r2SCAN meta-GGA run on AgNi2La2(101) slab (#127), 11.8 Å slab finished: near-Fermi-level density of states (DOS, window half-width ≈ 0.2 eV) = 0.731 states/eV per atom
r2SCAN+SOC run on AgPt8(0001) slab (#162), 20.4 Å slab finished: near-Fermi-level density of states (DOS, window half-width ≈ 0.2 eV) = 1.356 states/eV per atom
HSE06 hybrid DFT run on Hf4NbC2N3 (Cm), (010) surface, 4.5 Å film finished: near-Fermi-level density of states (DOS, window half-width ≈ 0.2 eV) = 0.267 states/eV per atom
r2SCAN meta-GGA run on Ni2Pt7(11-20) slab (#162), 4.7 Å slab finished: near-Fermi-level density of states (DOS, window half-width ≈ 0.2 eV) = 1.039 states/eV per atom, spin polarization around the Fermi energy = -11.72 %, largest on-site spin moment = 1.070 μB
r2SCAN+D3(BJ)-ATM run on GaV4MgC2(11-20) slab (#187), 4.4 Å slab finished: near-Fermi-level density of states (DOS, window half-width ≈ 0.2 eV) = 0.696 states/eV per atom
r2SCAN+SOC run on Zn2PdLaSi(010) slab (#44), 8.6 Å slab (remark: doubtful) finished: near-Fermi-level density of states (DOS, window half-width ≈ 0.2 eV) = 0.491 states/eV per atom
BEEF-vdW run on CuAu5, (100) surface slab, approximately 10 Å thick (remark: doubtful) finished: near-Fermi-level density of states (DOS, window half-width ≈ 0.2 eV) = 0.333 states/eV per atom
r2SCAN+rVV10 run on Ni2Pt(010) slab (#63), 11.0 Å slab finished: near-Fermi-level density of states (DOS, window half-width ≈ 0.2 eV) = 1.022 states/eV per atom, largest on-site spin moment = 0.960 μB
HSE06 hybrid DFT run on Sc2PBi(11-20) slab (#160), 7.4 Å slab finished: near-Fermi-level density of states (DOS, window half-width ≈ 0.2 eV) = 0.394 states/eV per atom
DFT-LDA run on IrNi5 (P-62m), (10-10) surface, 11.3 Å film finished: near-Fermi-level density of states (DOS, window half-width ≈ 0.2 eV) = 1.787 states/eV per atom, spin polarization around the Fermi energy = -41.67 %, largest on-site spin moment = 0.728 μB
r2SCAN meta-GGA run on SnGe3 (Pmm2), (010) surface, 13.7 Å film, hydrogen-capped finished: near-Fermi-level density of states (DOS, window half-width ≈ 0.2 eV) = 0.018 states/eV per atom, surface formation energy with respect to the bulk and H2 molecules = 0.336 J/m²
LDA (VWN) run on InZn2Sc3(101) slab (#123), 9.5 Å slab finished: near-Fermi-level density of states (DOS, window half-width ≈ 0.2 eV) = 1.120 states/eV per atom
mBEEF run on TiPd2Au4 (C2/m) finished: near-Fermi-level density of states (DOS, window half-width ≈ 0.2 eV) = 0.482 states/eV per atom
DFT (PBEsol) run on CoMnNbHf(110) slab (#216), 6.5 Å slab finished: near-Fermi-level density of states (DOS, window half-width ≈ 0.2 eV) = 1.218 states/eV per atom, spin polarization around the Fermi energy = -29.20 %, largest on-site spin moment = 1.202 μB
DFT (PBEsol) run on VNi2Al (P4/mmm), (110) surface, 7.5 Å film finished: near-Fermi-level density of states (DOS, window half-width ≈ 0.2 eV) = 0.861 states/eV per atom
BEEF-vdW run on Ag2CuIn4 (C2/m), (110) surface, 8.1 Å film finished: near-Fermi-level density of states (DOS, window half-width ≈ 0.2 eV) = 0.487 states/eV per atom
vdW-DF2 run on hcp tin (#194) finished: near-Fermi-level density of states (DOS, window half-width ≈ 0.2 eV) = 0.527 states/eV per atom, Fermi-surface average of v_F = 11.76 10⁵ m/s
DFT (PBEsol) run on AgPt5Ca6(010) slab (#65), 7.3 Å slab (remark: doubtful: the k-mesh, or the interpolation on it, may be too coarse) finished: near-Fermi-level density of states (DOS, window half-width ≈ 0.2 eV) = 0.275 states/eV per atom
rev-vdW-DF2 run on NbHf2Te2 (#139), 2D sheet, layer count 3 (remark: doubtful) finished: near-Fermi-level density of states (DOS, window half-width ≈ 0.2 eV) = 0.518 states/eV per atom
HSE06 hybrid DFT run on AlGaAu2Ca, (100) surface slab, ca. 8 Å thick, outermost aluminum exchanged for indium finished: near-Fermi-level density of states (DOS, window half-width ≈ 0.2 eV) = 0.431 states/eV per atom
WC run on Ga6NiCo5(010) slab (#65), 12.0 Å slab finished: near-Fermi-level density of states (DOS, window half-width ≈ 0.2 eV) = 0.560 states/eV per atom, largest on-site spin moment = 0.012 μB
r2SCAN+rVV10 run on CuNiYSi2(100) slab (#119), 5.9 Å slab finished: near-Fermi-level density of states (DOS, window half-width ≈ 0.2 eV) = 0.615 states/eV per atom
r2SCAN meta-GGA run on Ag4Pd5 (#139) finished: near-Fermi-level density of states (DOS, window half-width ≈ 0.2 eV) = 0.479 states/eV per atom
DFT (PBEsol) run on VTi2Si2Ge (#65) finished: near-Fermi-level density of states (DOS, window half-width ≈ 0.2 eV) = 0.611 states/eV per atom, G_VRH = 50.61 GPa, E_VRH = 136.3 GPa, VRH Poisson's ratio = 0.346, longitudinal sound speed in the polycrystalline material = 6.300 km/s, speed of sound (shear waves, polycrystal) = 3.054 km/s